First-principles data

At the TASK level, N on O's site near the interface of amorphous Al2O3 on β-Ga2O3(-201) (at a depth of 5.9 Å inside the β-Ga₂O₃, measured from interface 1) (remark: one site in one model; the same calculation in HSE06 missed its lab check) shows a (+1/0) defect level above EV of β-Ga₂O₃ of 0.53 eV and a (0/-1) defect level above EV of β-Ga₂O₃ of 0.97 eV.